DFT results

Calculations on Na substituting for Rb in RbI3 [Pnma] (1 in 8) with GGA-PBEsol yield an energy of substitution of 0.84 eV.
With HSE, we obtain for arsenic at the selenium position (site 2 of 2) in NaCrSe2 [#160] (substitution level 1/14) a calculated widest band gap in the vicinity of the Fermi level of 0.939 eV, a calculated highest occupied to lowest unoccupied eigenvalue gap of 0.000 eV, a net spin magnetic moment per cell of 20 Bohr magnetons and a largest on-site spin moment of 3.226 Bohr magnetons.
With r²SCAN, we obtain for Zr3Ti2N5 [Immm] a ΔE_f of -1.89 eV per atom.
With MS0, we obtain for a (0001) slab of PuCl3 [#176] (8.3 Å thick layer) (remark: doubtful) an average DOS within approximately ±0.2 eV of the Fermi level of 1.753 states/eV per atom and a DOS spin polarization near E_F of 100 %.
Calculations on a neutral copper-site vacancy (site 3 of 3) in Ti5Cu3Al2 [#156] (simulation box of 40 atoms) with GGA-PBEsol yield an average DOS within approximately ±0.4 eV of the Fermi level of 0.881 states/eV per atom.
With r²SCAN, we obtain for SiO2 [#12] a unit cell dimension a of 11.80 Å, a lattice parameter b of 8.932 Å and a c-axis lattice parameter of 4.839 Å.
Calculations on a (110) slab of CsCl-type ScCo (13.0 Å thick layer) with TASK yield a calculated energy band gap of 0.00 eV. Experimentally, bulk ScCo (CsCl type, Pm-3m) has a band gap of 0 eV (a metal, no gap).
Calculations on the (10-10) surface of Ru2RhAl3 [P-3m1] (18.2 Å film) with HSE12s yield a workfunction of 4.44 eV.
With GGA-PBEsol, we obtain for a thin (100)-oriented layer of Ta4Rh5 (film thickness ~8 Å, {110}-oriented with respect to the parent cubic axes, Co in place of the outermost Rh) an average DOS within approximately ±0.2 eV of the Fermi level of 0.937 states/eV per atom and a DOS spin polarization near E_F of 0.39 %.
Calculations on a (001) slab of TaPt2 [#62] (8.5 Å thick layer) with HSE (remark: doubtful: it includes the strain energy of another functional's geometry) yield a γ_surf of 2.18 J/m2.
Calculations on sulfur at the antimony position in InSb [#156] (substitution level 1/18) with r²SCAN yield a unit cell dimension a of 4.629 Å, a c-axis lattice parameter of 7.542 Å, a mean dopant–neighbour distance over the 4 closest atoms of 2.709 Å and a change in average atomic volume of -0.584 %.
With LDA, we obtain for FeCo3Pd2 [#156] (remark: doubtful: it includes the strain energy of another functional's geometry) a ΔE_f of 0.12 eV per atom.
With LDA, we obtain for TiMoSe4 [#8] an average DOS within approximately ±0.2 eV of the Fermi level of 0.632 states/eV per atom, a polycrystalline shear modulus in the Voigt-Reuss-Hill approximation of 29.87 GPa, a Hill-averaged Young's modulus of 75.80 GPa and an isotropic Poisson ratio (VRH) of 0.269.
Calculations on a neutral aluminum-site vacancy in Al2S2Se [#109] (40-site supercell, all Δμ = 0 relative to the elemental phases) with GGA-PBEsol yield a formation enthalpy of 4.35 eV.
With MACE-MPA-0 (machine-learned potential), we obtain for Co4Ni5 [I4/mmm] a stiffness matrix element C44 of 143.5 GPa, an isotropic Poisson ratio (VRH) of 0.283, a longitudinal acoustic velocity (polycrystalline average) of 6.432 km/s, a transverse wave speed c_T in a polycrystalline solid of 3.539 km/s and a Debye temperature (elastic) of 529.0 K.
Calculations on a (11-20) slab of Pt2NiSi4 [#166] (7.5 Å thick layer) with r²SCAN yield an average nearest-neighbour interatomic distance of 2.306 Å, an extent of the slab's atomic coordinates along the surface normal of 6.013 Å and a shortest interatomic distance d_min of 2.241 Å.